DFT results

formula & space group & observed & method & result \\
\hline
MnThF₆ & Cmmm, No. 65 & - & DFT-HSE06 & theoretical least direct gap 7.43 eV \\
EuPdH₂ & P4/mmm, No. 123 & - & DFT-r2SCAN & volume 13.1 Å³/atom \\
β-MnO2 & P42/mnm & formation enthalpy -520.03 kJ/mol, or -1.7966 eV/atom (pyrolusite, β) & r2SCAN+U+rVV10 & formation energy -1.85 eV/atom \\
Cu₃MnSe₂S₂ & Cmm2, No. 35 & - & DFT-r2SCAN & net magnetic moment 0.00 μB/atom \\
ordered Cs₀.₅Na₀.₅MnAs & P4mm, No. 99 & - & r2SCAN+rVV10 & lead of parallel spins over the best other order -409 meV per magnetic atom \\
Ce₂Cr₂Mn₆Al₉ & R3̄m, No. 166 & - & DFT-r2SCAN & density 5.03 g/cm³; cohesive energy 3.75 eV/atom; states at Fermi level 0.633 per eV per atom \\
SmRh & Pnma, No. 62 & - & DFT-PBE & density 9.39 g/cm³; states at Fermi level 0.37 per eV per atom \\
ThI₂F₂ & I4̄2d, No. 122 & - & r2SCAN+rVV10 & formation energy -2.84 eV/atom \\